Computed values

* (20-1)-oriented Ni4Fe3Zr2 surface (C2/m, monoclinic): r2SCAN surface energy σ 2.16 J/m²
* Pb2SeI2 (R-3m, rhombohedral): r²SCAN+rVV10 shear elastic modulus 11 GPa, Young's modulus (Y) 28 GPa
* Pd5Ca (P6/mmm, hexagonal): r2SCAN density ρ 8.85 g/cc, ΔE vs. competing phases 8 meV atom⁻¹, cohesive energy 4.14 eV per atom, DOS(EF) 0.89 per eV per atom
* La8V7WO32 (P1), (-111) surface: r2SCAN surface energy σ 0.56 J/m²